Q: What does HSE06+D3 give for a two-dimensional structure of ZrSn3Se8 (space group P2/m) (2 layers)?
A: The calculated smallest direct gap is 0.945 eV.

Task: estimate the DFT-LDA result for ZrF4 (space group Ccce).
Answer: calculated smallest direct gap 5.582 eV

Q: What does HSE06@PBE give for CsO3Cl (space group R3m)?
A: The calculated smallest direct gap is 6.980 eV.

Task: estimate the DFT (PBEsol) result for a (100)-oriented surface of AlB2P2As (space group C2) (10.3 Å film).
Answer: calculated smallest direct gap 0.433 eV

Task: estimate the sX-LDA result for a (010)-oriented surface of Si3Ge2Sn (space group Cm) (6.0 Å film, hydrogen-capped).
Answer: calculated smallest direct gap 1.637 eV

Task: estimate the WC result for a (100)-oriented surface of LiSrBi (space group Pnma) (4.0 Å film) (remark: doubtful: the cells may differ in a second way, such as a distortion that only some of them made, so their differences needn't come from the stated change).
Answer: calculated smallest direct gap 1.007 eV

Q: What does HISS give for a (0001)-oriented surface of BiF3 (space group P-3c1) (7.2 Å film)?
A: The calculated smallest direct gap is 6.914 eV.

Task: estimate the mBEEF result for a (010)-oriented surface of Y2SSe2 (space group Immm) (11.2 Å film).
Answer: calculated smallest direct gap 2.042 eV